| compound | case | functional | remark | quadrupole coupling C_Q of ¹⁷O [MHz] |
|---|---|---|---|---|
| amorphous InGaZnO4 with a low mass density of 5.24 g cm⁻³ | O atom (bonded to 2 In and 1 Ga; 3.08 Å from the defect) at an O vacancy holding two H (charge 0; as two H on metals; the missing O was bonded to 2 In and 1 Ga; nearest metals Ga at 1.8 Å, In at 2.3 Å, In at 2.4 Å, Ga at 3.2 Å and Ga at 3.4 Å) | LAK on r²SCAN geometries | such values missed their lab check; a learned potential made the glass | 4.52 |